Simulation summary

DFT-HSE06 gives the neutral cadmium self-interstitial in Cd2Li2PSb (space group R3m) (24-atom cell, from the pure elements) (remark: doubtful: it includes the strain energy of another functional's geometry) a ΔEf of 2.28 eV.
DFT-r2SCAN gives a neutral missing palladium atom (next to 4 Nb and 8 Pd) in ZnPd6Nb (space group P4/mmm) (32-atom cell, from the pure elements) a ΔEf of 1.87 eV.
DFT-HSE06 gives a neutral missing niobium atom in GaNbZr (space group P4/nmm) (24-atom cell, from the pure elements) (remark: doubtful: it includes the strain energy of another functional's geometry) a ΔEf of 2.73 eV.
MACE-MPA-0 (machine-learned potential) predicts that a neutral missing cobalt atom (next to 8 Co, 1 Nb, 1 Ta and 2 Ti) in Co9NbTaTi (space group Amm2) (24-atom cell, from the pure elements) (remark: doubtful: the cells may differ in a second way, such as a distortion that only some of them made, so their differences needn't come from the stated change) has a ΔEf of 1.78 eV.
SOGGA predicts that a neutral interstitial hydrogen atom in Al9MoNbTa (space group Fmm2) (36-atom cell, from the pure elements) (remark: doubtful: it includes the strain energy of another functional's geometry) has a ΔEf of 0.92 eV.
DFT (LDA) predicts that a neutral missing aluminum atom (site 2 of 3) in Al6Ni3Co2Ru (space group I4mm) (24-atom cell, from the pure elements) (remark: doubtful: it includes the strain energy of another functional's geometry) has a ΔEf of 3.23 eV.
DFT-PBEsol predicts that a neutral Zn vacancy (site 6 of 6) in Zn6S3Se2Te (space group P3m1) (36-atom cell, from the pure elements) has a ΔEf of 3.31 eV.
PET-OMat-S (machine-learned potential) predicts that a neutral missing carbon atom in CrTi4CN4 (space group R3m) (40-atom cell, from the pure elements) has a ΔEf of 0.99 eV.
r2SCAN+rVV10 gives a neutral O vacancy in HCoO2 (space group R-3m) (64-atom cell, from the pure elements) a ΔEf of 3.67 eV.
PET-OMat-S (machine-learned potential) gives a neutral missing gallium atom (site 2 of 4) in Ga4Se3S (space group Pmc2_1) (32-atom cell, from the pure elements) (remark: doubtful: it includes the strain energy of another functional's geometry) a ΔEf of 1.93 eV.
PET-OMat-S+D3(BJ) (machine-learned potential) predicts that a neutral Se vacancy (site 3 of 3) in Mo2SSe3 (space group P3m1) (24-atom cell, from the pure elements) has a ΔEf of 3.11 eV.
DFT-HSE06 predicts that a neutral interstitial boron atom in MoTi3Si4 (space group Cmc2_1) (32-atom cell, from the pure elements) (remark: doubtful: it includes the strain energy of another functional's geometry) has a ΔEf of 1.12 eV.